First-principles data

compound	space group	case	theory	remark	surface energy [J/m^2]
(201)-oriented MnCr2O6 surface	No. 136	-	r²SCAN	-	1.13
(213)-oriented Sc2Ni2GeTe surface	No. 122	spin polarization neglected	r²SCAN	may be polar	1.53
(116)-oriented Fe2Co7Al2B8 surface	No. 119	-	r²SCAN	-	2.29
(11-2)-oriented ThHfZr4Ge2O16 surface	No. 3	-	r²SCAN	-	1.42